{"compound": "InNbF6", "space_group": "Fm-3m", "method": "DFT-HSE06", "calculated band gap [eV]": 4.41}
{"compound": "TaSmO4", "space_group": "#15", "method": "DFT-HSE06", "remark": "4f levels left out", "calculated band gap [eV]": 5.68, "measured": "optical gap 3.68 eV (diffuse reflectance)"}
{"compound": "Cu4Zr3Ge2", "space_group": "#189", "method": "r²SCAN+rVV10", "calculated band gap [eV]": 0.00}
{"compound": "Cs2Te4O9", "space_group": "I-42d", "method": "DFT-HSE06", "calculated band gap [eV]": 3.91}
{"compound": "BiScO4", "space_group": "P2/c", "method": "r²SCANh", "calculated band gap [eV]": 2.51}
{"compound": "CaSr2P2", "space_group": "#62", "method": "DD-RSH-CAM with spin-orbit coupling", "calculated band gap [eV]": 1.49}
{"compound": "Ga24Al7SbN32", "space_group": "P1", "system": "no spin", "method": "r²SCANh", "calculated band gap [eV]": 2.29}
{"compound": "Fe3Ta2Ge", "space_group": "#194", "method": "r²SCAN+rVV10", "calculated band gap [eV]": 0.00}